According to DFT-PBEsol, O4SnZr in C2, no. 5 (remark: doubtful) has a lattice parameter along the a axis of 10.28 Å, a b lattice parameter of 5.876 Å, a lattice parameter c of 10.12 Å, a lattice angle β of the conventional cell of 91.43 degrees and an average nearest-neighbor distance at the 4-coordinate Zr site of 1.940 Å.